With GAM, we obtain for the (10-10) surface of La3CoGa3Sn2 in P-62m (19.2 Å film) a density of electronic states g(E) within roughly 0.2 eV on either side of the Fermi level of 0.708 states/eV per atom.